Task: estimate the r2SCAN meta-GGA result for a Li_Ta center in cubic KTaO3 (1 in 8).
Answer: substitution energy 13.72 eV

Task: estimate the SevenNet-l3i5 (machine-learned potential) result for a Lu_La center (7-fold site) in La3BiO7 (Cmcm) (1 in 12).
Answer: substitution energy -0.25 eV